Computed values

We ran r2SCAN on an O atom (bonded to 2 In and 2 Ga; 2.73 Å from the defect) at interstitial H (charge -1; as H on metal; nearest metals In at 1.8 Å, In at 2.1 Å, Ga at 2.9 Å, In at 3.0 Å and Ga at 3.4 Å) in amorphous In-Ga-Zn-O (In:Ga:Zn = 2:3:1) (remark: such values missed their lab check; a learned potential made the glass; usually not the lowest form at this charge) and found that its ¹⁷O NMR quadrupolar coupling parameter C_Q is -2.81 MHz and its quadrupolar asymmetry parameter η$_Q$ is 0.21.
When the gas-phase dissociation SiH2(NsBu2)⁻ → SiH(NsBu2) + H⁻ is calculated with ωB97M-V//ωB97X-D3(BJ) (remark: not checked against measurements), the E$_{diss}$ at 0 K is 2.52 eV.
We ran rev-vdW-DF2 on gaseous In(tBu)3 (from the crystal with space group P21/c, 4 formula units per primitive cell) and found that its molecular dipole moment is 0.15 D and its average In–C bond length is 2.249 Å.
When the aqueous conversion of [Cu(C6H5O7)(H2O)3]⁻ (octahedral, doublet, ligand bound by 1 alcohol OH and 2 carboxyl O, protonated at coordinated alcohol O) to [Cu(C6H5O7)(H2O)2]⁻ (square pyramidal, doublet, ligand bound by 1 alcohol OH and 2 carboxyl O, protonated at coordinated alcohol O) (balanced by liquid water; ligand, in any protonation state: citrate) is calculated with r2SCAN-D4/SMD//B3LYP-D4 with no outer waters (remark: not checked against measurements), the change in standard Gibbs free energy at 25 °C is -2.4 kJ/mol.
We ran ωB97X-D3(BJ) on gaseous MnBr(CO)4 (name: bromotetracarbonylmanganese) and found that its Hirshfeld partial charge on manganese is 0.03 e, its Hirshfeld partial charge on bromine is -0.21 e, its Hirshfeld q$_{min}$(CO ligand) is 0.02 e and its highest Hirshfeld charge on any carbonyl ligand is 0.07 e.
We ran transition-state theory on optB88-vdW//r2SCAN+rVV10 on (cyclopentadienyl)tris(dimethylamido)hafnium adsorbed on a full inhibitor layer of butanethiol (bound by BuSH → C4H9S* + ½ H2; 6.1 per nm²) on clean Cu(111) surface (cell footprint 1.48 nm², gas pressure set to 10 Pa) (remark: not checked against measurements; with estimated vibrations) and found that its log10 θ$_{mol}$,eq (fractional, non-reactive) at 250 °C is -9.2.
When an O atom (bonded to 1 In and 2 Ga; 2.32 Å from the defect) at an O vacancy holding one H (charge +1; as H on metal; the missing O was bonded to 1 In, 1 Ga and 2 Zn; nearest metals Ga at 1.9 Å, Zn at 2.0 Å, In at 2.1 Å, Zn at 2.6 Å and Ga at 3.5 Å) in a-InGaZnO$_4$ (cooling rate 270 K/ps) is calculated with r2SCAN (remark: such values missed their lab check; a learned potential made the glass), the ¹⁷O NMR quadrupolar coupling parameter C_Q is 5.59 MHz and the quadrupolar asymmetry parameter η$_Q$ is 0.64.
We ran PBEsol on r2SCAN+rVV10 geometries on a tetragonal BaTiO$_3$(001) thin film (space group P4mm) with iridium (001) top and bottom electrodes shorted together (16 cation planes thick, ending in TiO2 below and BaO above, fcc Ir strained to fit the film, abrupt single-domain model, at the top electrode) (remark: the same calculation in r2SCAN+rVV10 missed its lab check; carriers spilled into the film in r2SCAN+rVV10, so barriers and fields reflect a pinned band edge, not the interface; includes any change in the interface's bonding) and found that its Φ$_n$(P away from electrode) − Φ$_n$(P toward electrode) is -0.87 eV.
When polar orthorhombic (Pca21) ZrO2 with Mg on 3.12% of the cation sites and compensating vacancies on 1.56% of the O sites ((111) film at -3% biaxial strain, one quasi-random Zr31MgO63 cell, single domain, axis 1 the long one and 3 along the polarization as counted from fluorite) is calculated with r2SCAN (remark: not checked against measurements), the piezoelectric tensor element e33 is -2.31 C/m2, the piezoelectric tensor element e31 is -1.16 C/m2, the piezoelectric tensor element e32 is -2.22 C/m2, the piezoelectric tensor element e15 is -0.18 C/m2 and the piezoelectric tensor element e24 is 0.80 C/m2.
We ran PBEsol ΔSCF on r2SCAN+rVV10 geometries on a surface Hf atom (bonded to 3 O and 4 F, and to O of the adsorbate; 2.1 Å below the adsorbate-free surface's top heavy atom) beside intact adsorbed EtOH on monoclinic HfO$_2$ ($\bar{1}$11) surface after fluorination (18.3 × 10¹⁴ F atoms/cm²) (0.76 nm⁻² coverage) (remark: its lab check passed, but had no case like this; the surface is metastable, as it has a lower form; a bond of the surface opens; less sure for a transition metal in a compound) and found that its Hf 4f7/2 chemical shift referenced to the substrate's own Hf 4f7/2 line is 0.94 eV.
When a native Ru interstitial in Ru$_2$Si (space group Pnma) is calculated with r2SCAN (remark: not checked against measurements; its lowest form is Ru on Si's site plus Si interstitial), the effective energy of formation of the defect at 300 °C, stoichiometric crystal is 3.54 eV and the pair binding energy for Ru on Si's site and Si interstitial (> 0 is attractive) is 0.48 eV.
We ran LDA on the 16-formula-unit anatase TiO$_2$ cell containing 2 In_Ti and 1 oxygen vacancy (V_O) (lowest-energy ordering sampled, stress-free Pm structure) (remark: not checked against measurements) and found that its calculated band-gap energy is 2.25 eV.
We ran ωB97M-V//ωB97X-D3(BJ) on the gas-phase ion-pair formation e⁻ + RuI3 → RuI2⁺ + I⁻ + e⁻ (remark: not checked against measurements; a ground state's spin is unsure) and found that its thermochemical reaction threshold ΔE(0 K) is 7.50 eV.
We ran HSE06 ΔSCF on r2SCAN geometries on a Ga atom (neighbours O at 1.88, 1.91, 1.94, 1.95 and 1.96 Å; nearest metal Ga at 2.83 Å; 2.47 Å from the defect) at interstitial H (charge +1; as a hydroxyl; nearest metals Ga at 2.4 Å, Ga at 2.5 Å, Ga at 3.0 Å, Ga at 3.3 Å and Ga at 3.4 Å) in glassy Ga$_2$O$_3$ (remark: not checked against measurements; a learned potential made the glass; without the cell's charged background, about 0.2 eV higher per unit of positive charge) and found that its core-electron binding energy shift ΔCEBE of Ga 2p from the Ga mean in the defect-free film is 0.39 eV.
We ran r2SCAN+rVV10 on an unsupported (111) nanosheet comprising 5 cationic layers of m-Hf$_{0.5}$Zr$_{0.5}$O$_2$ (P21/c) (ordering: alternating Hf/Zr planes, surface substitution: O → NH, 2 per face per cell, cell area: 49 Å²) (remark: not checked against measurements) and found that its bond length averaged over cation layer 1 as counted from each of the two surfaces is 2.128 Å, its bond length averaged over cation layer 2 as counted from each of the two surfaces is 2.135 Å and its bond length averaged over cation layer 3 as counted from each of the two surfaces is 2.132 Å.
When BBB adsorbate on NbSi$_2$(10$\bar{1}$2), Si-terminated is calculated with r2SCAN+rVV10//rev-vdW-DF2 (remark: the same calculation in rev-vdW-DF2 missed its lab check; the surface itself rearranges), the energy of formation from BH$_3$(g) and H$_2$(g) is -2.67 eV.